compound	space group	case	method	surface energy [J m-2]
Ga₃N₂P	C2, No. 5	(100) surface plane, 10.1 Å thick film	PET-MAD-S 1.6 (machine-learned potential)	0.91
Sc₃RuPt₂	P3̄m1, No. 164	(101̄0) surface plane, 11.8 Å thick film	PET-OMAD-S (machine-learned potential)	1.71